Compound & System & Functional & Remark & Result \\
\hline
the gas-phase protolysis MoO2Br2 + HN(CH3)2 → MoO2(N(CH3)2)Br + HBr & - & r2SCAN-D4//ωB97X-D3(BJ) & the same calculation in ωB97M-V missed its lab check on activation energies & ΔH‡(298 K) relative to separated reactants on the singlet surface 21.7 kJ mol⁻¹ \\
the gas-phase reaction Ta(NtBu)H(NMe2)2 → Ta(NtBu)(NMe2) + HNMe2 & - & ωB97M(2)//PBE0-D3(BJ) & not checked against measurements; the saddle lies below the separated products & ΔH‡_298K for a single step 240.0 kJ mol⁻¹ \\
gas-phase reaction S(NEtMe)2 → S(NHMe)(NEtMe) + C2H4 & - & CCSD(T)//PBE0-D3(BJ) & not checked against measurements & ΔH‡_298K for a single step 279.1 kJ mol⁻¹ \\
gas-phase oxidative addition Pt(CH3)2(cod) + H2O → PtH(CH3)2(cod)(OH) & cod: 1,5-cyclooctadiene & PBE0-D3(BJ)//ωB97X-D3(BJ) & the same calculation in ωB97M-V missed its lab check on activation energies & ΔH‡(298 K) relative to separated reactants on the singlet surface 194.4 kJ mol⁻¹ \\
gas-phase abstraction Ru(cymene)(tmm) + OH → Ru(cyclo[C(CH(CH3)2)CHCHC(CH2)CHCH])(tmm) + H2O & cymene: p-cymene, tmm: trimethylenemethane & PW6B95-D3(BJ)//ωB97X-D3(BJ) & the same calculation in ωB97M-V missed its lab check on activation energies & enthalpy barrier at 298 K with respect to the free reactants on the doublet potential energy surface -48.7 kJ mol⁻¹ \\
gas-phase reaction MoOF4 + Si(OH)(CH3)(OSiH3)2 → Mo(OSi(CH3)(OSiH3)2)(OH)F4 & second reactant: a molecular model of a silanol beside a methyl; surface modeled: a low-k organosilicate & PBE0-D3(BJ)//ωB97X-D3(BJ) & not checked against measurements & ΔH‡(298 K) relative to separated reactants on the singlet surface 74.9 kJ mol⁻¹ \\
the gas-phase abstraction WOCl4 + CH3 → WOCl3 + CH3Cl & - & r2SCAN-D4//ωB97X-D3(BJ) & the same calculation in ωB97M-V missed its lab check on activation energies; strong spin-orbit coupling is left out & enthalpy barrier at 298 K with respect to the free reactants on the doublet potential energy surface -6.1 kJ mol⁻¹ \\
gas-phase addition of CH3OH to rhodium mono(acetylacetonate) producing RhH(CH3O)(acac) & acac: acetylacetonate & PBE0-D3(BJ)//ωB97X-D3(BJ) & the same calculation in ωB97M-V missed its lab check on activation energies; a ground state's spin is unsure & ΔH‡(298 K) relative to separated reactants on the singlet surface -21.6 kJ mol⁻¹ \\